DD-PBE0 on HSE06 geometries gives vanadium replacing magnesium in cubic MgO in Fm3̄m, no. 225 (charge +2, spin 1/2, about D4h symmetry, nucleus: Mg with 6 O at 2.06 to 2.13 Å, 3.01 Å from the atom with the most spin, mean of 4 alike) (remark: the isotropic part lacks core polarization) an isotropic part of the ²⁵Mg hyperfine tensor of -1.27 MHz and a ²⁵Mg axial hyperfine parameter b (A∥ = a + 2b) of -0.21 MHz.

PBEsol on HSE06 geometries gives zinc replacing gallium neighboring magnesium replacing gallium in monoclinic Ga₂O₃ (charge -1, spin 1/2, on the Ga site with 4 O at a mean 1.84 Å and the Ga site with 6 O at a mean 2.00 Å, about C1 symmetry, nucleus: Mg with 6 O at 2.01 to 2.14 Å, part of the defect, 2.07 Å from the atom with the most spin) (remark: the isotropic part lacks core polarization) an isotropic part of the ²⁵Mg hyperfine tensor of 1.94 MHz and a ²⁵Mg axial hyperfine parameter b (A∥ = a + 2b) of -0.18 MHz.

PBEsol on HSE06 geometries gives interstitial potassium neighboring magnesium replacing silicon in low quartz (SiO₂) (charge 0, spin 1/2, about C1 symmetry, nucleus: Mg with 4 O at 1.82 to 2.03 Å, part of the defect, 1.88 Å from the atom with the most spin) (remark: HSE06, which gave the structure, may spread the hole too far; the isotropic part lacks core polarization) an isotropic part of the ²⁵Mg hyperfine tensor of 3.48 MHz and a ²⁵Mg axial hyperfine parameter b (A∥ = a + 2b) of -0.24 MHz.

HSE06 gives C on O's site next to Mg on Al's site in α-Al2O3 in R-3c (charge 0, spin 1/2, about C1 symmetry, nucleus: Mg with 5 O at 1.94 to 2.17 Å, part of the defect, 2.44 Å from the atom with the most spin) (remark: the isotropic part lacks core polarization) an isotropic part of the ²⁵Mg hyperfine tensor of -1.93 MHz and a ²⁵Mg axial hyperfine parameter b (A∥ = a + 2b) of -0.96 MHz.